Computed values

Cu₂CdSiSTe₂Se in Cm, applied [100]–[010] shear of +2.4%; MS-B86bl; calculated band gap 0.55 eV
Y2AuCu3 in P4mm; mBEEF; density of states within about 0.2 eV of the Fermi level 0.368 states/eV per atom